| formula | symmetry | theory | lowest optical phonon at the zone centre (negative if imaginary) [cm⁻¹] |
|---|---|---|---|
| KScHf<sub>2</sub>O<sub>6</sub> | P4/mmm | MACE-MPA-0+D3(BJ) (machine-learned potential) | -312.8 |